Compound & Symmetry & Case & Functional & Calculated direct band gap [eV] \\
\hline
lithium tantalum niobium oxide Li₂TaNbO₆ & #148 & -4.5% biaxial strain in the (11-20) plane & PBE0@PBE & 5.359 \\